| Crystal | Space group | Case | Theory | Result |
|---|---|---|---|---|
| TiTaAl4 | #38 | +2% (010) biaxial strain | GGA-PBE | unit-cell edge length a 4.082 Å; unit cell dimension b 3.872 Å; c 12.49 Å; D_calc 5.663 g/cc; mean nearest-neighbour (NN) spacing 2.744 Å; shortest Ta–neighbor distance in the first coordination shell 2.751 Å |
| Pb2ZrTiO6 | Amm2 | - | HSE06 | calculated Eg 3.3 eV |